Simulation summary

HSE predicts that HfNb5 (space group Cmmm) has a mean atomic volume of 18.6 A^3/atom.
PET-MAD-S 1.6 (machine-learned potential) predicts that SnSi$_{2}$CGe$_{2}$ (space group Imm2) has a mean atomic volume of 19.1 A^3/atom.